Simulation summary

With DFT-r2SCAN, we obtain for orthorhombic SbI2Cl (Imm2) a r2SCAN gap without the coupling of 1.91 eV.
With DFT-r2SCAN, we obtain for CsLiBeCl4 (P21/m) a r2SCAN gap without the coupling of 6.24 eV.
Calculations on monoclinic thallium hafnium tin telluride (Tl2HfSnTe4) (P2/m) with DFT-r2SCAN yield a r2SCAN gap without the coupling of 0.06 eV.
Calculations on rhombohedral sodium lithium magnesium chloride (Na3Li3MgCl8) (R-3m) with DFT-r2SCAN yield a r2SCAN gap without the coupling of 6.39 eV.
With DFT-r2SCAN, we obtain for LuAuSn (F-43m) a r2SCAN gap without the coupling of 0.07 eV.
With DFT-r2SCAN, we obtain for monoclinic C13H10N4 (Cc) a r2SCAN gap without the coupling of 1.46 eV.
With DFT-r2SCAN, we obtain for rhombohedral Rb6TeO6 (R-3) a r2SCAN gap without the coupling of 1.88 eV.
Calculations on Cd(XeF2)(BF4)2 (P21/c) with DFT-r2SCAN yield a r2SCAN gap without the coupling of 3.66 eV.
With DFT-r2SCAN, we obtain for trigonal RbZnSbBr6 (P312) a r2SCAN gap without the coupling of 3.24 eV.
With DFT-r2SCAN, we obtain for monoclinic C12H13IN2O4 (P21) a r2SCAN gap without the coupling of 2.81 eV.
Calculations on Rb2Sc2In2O7 (P-31m) with DFT-r2SCAN yield a r2SCAN gap without the coupling of 3.23 eV.
Calculations on cubic intermetallic TaMnIrGa (F-43m) with DFT-r2SCAN yield a r2SCAN gap without the coupling of 0.27 eV.
With DFT-r2SCAN, we obtain for triclinic C11H12BrClN2O2 (P-1) a r2SCAN gap without the coupling of 3.08 eV.
Calculations on CaAgP3O9 (P-1) with DFT-r2SCAN yield a r2SCAN gap without the coupling of 3.67 eV.
With DFT-r2SCAN, we obtain for PaAsS4 (C2) a r2SCAN gap without the coupling of 1.41 eV.
Calculations on claudetite (diarsenic trioxide) (P21/c) with DFT-r2SCAN yield a r2SCAN gap without the coupling of 4.24 eV. Experiment gives it a band gap of 4.0 eV (monoclinic).
Calculations on monoclinic IrAsS4 (C2/m) with DFT-r2SCAN yield a r2SCAN gap without the coupling of 0.36 eV.
Calculations on triclinic C24H30Cl2N6Pd (P-1) with DFT-r2SCAN yield a r2SCAN gap without the coupling of 3.32 eV.
Calculations on orthorhombic Ba2PaO3N (Immm) with DFT-r2SCAN yield a r2SCAN gap without the coupling of 2.00 eV.
Calculations on orthorhombic Li2CdGeF8 (Cmmm) with DFT-r2SCAN yield a r2SCAN gap without the coupling of 5.00 eV.
Calculations on monoclinic thallium niobium oxide (TlNbO4) (P2/c) with DFT-r2SCAN yield a r2SCAN gap without the coupling of 2.62 eV.
With DFT-r2SCAN, we obtain for C18H6Br2N2O2 (P21/c) a r2SCAN gap without the coupling of 1.25 eV.
With DFT-r2SCAN, we obtain for Cd2OS (Cm) a r2SCAN gap without the coupling of 0.56 eV.
With DFT-r2SCAN, we obtain for rhombohedral ordered RbI0.5Br0.5 (R-3m) a r2SCAN gap without the coupling of 4.44 eV.
Calculations on SrCaAg2F6 (P21/c) with DFT-r2SCAN yield a r2SCAN gap without the coupling of 2.68 eV.
With DFT-r2SCAN, we obtain for Br (Cmce) a r2SCAN gap without the coupling of 1.63 eV.
With DFT-r2SCAN, we obtain for tetragonal calcium palladium fluoride (CaPdF4) (I4/mcm) a r2SCAN gap without the coupling of 1.48 eV.
With DFT-r2SCAN, we obtain for monoclinic potassium barium tantalum sulfide (KBaTaS4) (P21/m) a r2SCAN gap without the coupling of 2.87 eV.
With DFT-r2SCAN, we obtain for C17H14O (P-1) a r2SCAN gap without the coupling of 1.95 eV.
With DFT-r2SCAN, we obtain for monoclinic lanthanum silver tin telluride (LaAgSn2Te4) (P2/m) a r2SCAN gap without the coupling of 0.48 eV.
With DFT-r2SCAN, we obtain for triclinic C16H12Br2F2S2 (P-1) a r2SCAN gap without the coupling of 3.18 eV.
With DFT-r2SCAN, we obtain for tetragonal Si2BP (I-42d) a r2SCAN gap without the coupling of 0.55 eV.